DFT results

SiGe (96.875% Ge)–In0.1875Al0.8125As0.9375Sb0.0625 heterointerface on Ge(110); HSE06 + SOC (remark: this method failed a lab check: barrier for electrons); conduction-band offset (In0.1875Al0.8125As0.9375Sb0.0625 minus Si0.03125Ge0.96875) -0.0398 eV
Gd2BiO2 (001) [I4/mmm]/Hf (0001) [P63/mmc] junction; r²SCAN+rVV10; work per unit area to separate the interface into two free surfaces 3.00 J/m2; shortest interatomic distance across the interface 2.87 Å; junction contact potential 0.772 eV